Computed values

We ran PBEsol on Sn2GeSi3N8 [Pm] (+3.6% biaxial strain in the (001) plane, other dimensions held) and found that its E_strained − E_unstrained is 32.68 meV/atom and its mean in-plane stress σ∥ (positive = tensile) is 11.47 GPa.
When CoAl3 [P4/mmm] (+2.4% biaxial strain in the (001) plane) is calculated with MEAM (force field), the E_strained − E_unstrained is 9.453 meV/atom and the mean in-plane stress σ∥ (positive = tensile) is 4.355 GPa.
We ran PET-MAD-S 1.6 (machine-learned potential) on TaNb2C3 [P-6m2] (-1.2% biaxial strain in the (0001) plane) and found that its E_strained − E_unstrained is 7.448 meV/atom and its mean in-plane stress σ∥ (positive = tensile) is -8.016 GPa.
When Hg2SSe [P3m1] (+2.4% biaxial strain in the (0001) plane, other dimensions held) is calculated with Stillinger-Weber (force field), the E_strained − E_unstrained is 12.80 meV/atom and the mean in-plane stress σ∥ (positive = tensile) is 3.053 GPa.
When BaCaTi2O6 [P4/mmm] (+4.5% biaxial strain in the (001) plane, other dimensions held) is calculated with PBEsol, the E_strained − E_unstrained is 57.00 meV/atom and the mean in-plane stress σ∥ (positive = tensile) is 15.39 GPa.
We ran GFN1-xTB (tight binding) on Pb4SSe3 [R-3m] (-1% uniaxial strain along [11-20]) and found that its E_strained − E_unstrained is 0.429 meV/atom and its uniaxial tensile stress (negative in compression) is -0.562 GPa.
When anatase-type SnO2 [I41/amd] (-1.5% biaxial strain in the (100) plane) is calculated with rigid-ion Morse (force field), the E_strained − E_unstrained is 6.852 meV/atom and the mean in-plane stress σ∥ (positive = tensile) is -5.724 GPa.
When GeSiCSn [P3m1] (+2.4% biaxial strain in the (0001) plane, other dimensions held) is calculated with HSE06 (remark: doubtful: it includes the strain energy of another functional's geometry), the E_strained − E_unstrained is 29.90 meV/atom.